Crystal & System & Method & Remark & Elastic stiffness constant C$_{44}$ [GPa] & Elastic stiffness constant C$_{55}$ [GPa] & Elastic stiffness constant C$_{66}$ [GPa] \\
\hline
polar orthorhombic ZrO$_2$ doped with 3.12% Mg (cation-site basis) with both compensating (1.56%) and uncompensated (3.12%) vacancies on the O sites & stress-free, one quasi-random Zr31MgO61 cell, single domain, axis 1 the long one and 3 along the polarization as counted from fluorite & DFT (r2SCAN) & not checked against measurements & 71 & 68 & 103 \\
Sr,Ta-codoped polar orthorhombic HfO$_2$ (Pca2₁) with 6.25% Sr and 12.5% Ta on the cation sites & stress-free, one quasi-random Hf26Ta4Sr2O64 cell, single domain, axis 1 the long one and 3 along the polarization as counted from fluorite & DFT (r2SCAN) & not checked against measurements & 85 & 72 & 113 \\
Mg,Mo-codoped polar orthorhombic ZrO$_2$ (Pca2₁) with 6.25% Mg and 6.25% Mo on the cation sites & stress-free, one quasi-random Zr28Mg2Mo2O64 cell, single domain, axis 1 the long one and 3 along the polarization as counted from fluorite & DFT (LDA) & not checked against measurements & 79 & 82 & 115 \\
Pr-substituted polar orthorhombic Hf$_{0.5}$Zr$_{0.5}$O$_2$ with Pr on 6.25% of cation sites and 1.56% of the O sites vacant to compensate it & stress-free, one quasi-random Hf15Zr15Pr2O63 cell, single domain, axis 1 the long one and 3 along the polarization as counted from fluorite & DFT-PBEsol & not checked against measurements & 81 & 76 & 109 \\
polar orthorhombic (Pca21) Hf0.5Zr0.5O2 with Ge on 6.25% of the cation sites and Ce on 6.25% of the cation sites & stress-free, one quasi-random Hf14Zr14Ge2Ce2O64 cell, single domain, axis 1 the long one and 3 along the polarization as counted from fluorite & hybrid DFT (HSE06) & not checked against measurements & 74 & 40 & 88 \\
polar orthorhombic (Pca21) HfO2 with Sc on 3.12% of the cation sites and V on 3.12% of the cation sites & stress-free, one quasi-random Hf30ScVO64 cell, single domain, axis 1 the long one and 3 along the polarization as counted from fluorite & DFT (r2SCAN) & not checked against measurements & 89 & 78 & 121 \\
La,Ta-codoped polar orthorhombic Hf$_{0.5}$Zr$_{0.5}$O$_2$ (Pca2₁) with 6.25% La and 6.25% Ta on the cation sites & (001) film at +2% biaxial strain, one quasi-random Hf14Zr14La2Ta2O64 cell, single domain, axis 1 the long one and 3 along the polarization as counted from fluorite & DFT (LDA) & not checked against measurements & 82 & 72 & 104 \\
Mg,Nb-codoped polar orthorhombic HfO$_2$ (Pca2₁) with 6.25% Mg and 12.5% Nb on the cation sites & stress-free, one quasi-random Hf26Nb4Mg2O64 cell, single domain, axis 1 the long one and 3 along the polarization as counted from fluorite & hybrid DFT (HSE06) & not checked against measurements & 90 & 76 & 121 \\
polar orthorhombic (Pca21) HfO2 with N on 3.12% of the anion sites and H on 3.12% of the anion sites & stress-free, Hf32O60N2H2 cell, single domain, axis 1 the long one and 3 along the polarization as counted from fluorite & r²SCAN+rVV10 & not checked against measurements & 93 & 96 & 134 \\
Ho-substituted polar orthorhombic ZrO$_2$ with Ho on 6.25% of cation sites and 1.56% of the O sites vacant to compensate it & stress-free, one quasi-random Zr30Ho2O63 cell, single domain, axis 1 the long one and 3 along the polarization as counted from fluorite & DFT (r2SCAN) & not checked against measurements & 80 & 71 & 106 \\
Y,Mo-codoped polar orthorhombic HfO$_2$ (Pca2₁) with 12.5% Y and 6.25% Mo on the cation sites & stress-free, one quasi-random Hf26Y4Mo2O64 cell, single domain, axis 1 the long one and 3 along the polarization as counted from fluorite & DFT-PBEsol & not checked against measurements & 81 & 72 & 109 \\
polar orthorhombic (Pca21) ZrO2 with Al on 6.25% of the cation sites and compensating vacancies on 1.56% of the O sites, with the dopants filling adjacent cation planes in turn, normal to the polar phase's c axis & stress-free, Zr30Al2O63 cell, single domain, axis 1 the long one and 3 along the polarization as counted from fluorite & DFT (LDA) & not checked against measurements & 76 & 77 & 118 \\
Y,V-codoped polar orthorhombic Hf$_{0.5}$Zr$_{0.5}$O$_2$ (Pca2₁) with 9.38% Y and 9.38% V on the cation sites & stress-free, one quasi-random Hf13Zr13Y3V3O64 cell, single domain, axis 1 the long one and 3 along the polarization as counted from fluorite & DFT-PBEsol & not checked against measurements; the polar phase is strongly distorted & 50 & 16 & 61 \\
Al,V-codoped polar orthorhombic Hf$_{0.5}$Zr$_{0.5}$O$_2$ (Pca2₁) with 9.38% Al and 9.38% V on the cation sites & stress-free, one quasi-random Hf13Zr13Al3V3O64 cell, single domain, axis 1 the long one and 3 along the polarization as counted from fluorite & r²SCAN+rVV10 & not checked against measurements & 71 & 38 & 80 \\
Ca,W-codoped polar orthorhombic ZrO$_2$ (Pca2₁) with 3.12% Ca and 3.12% W on the cation sites & stress-free, one quasi-random Zr30CaWO64 cell, single domain, axis 1 the long one and 3 along the polarization as counted from fluorite & DFT (r2SCAN) & not checked against measurements & 82 & 76 & 114 \\